DFT results

The (010) facet of monoclinic La2PtGa [P21/m, No. 11] (t_film = 13.0 Å) was studied in r²SCAN+SOC, where its workfunction equals 3.10 eV.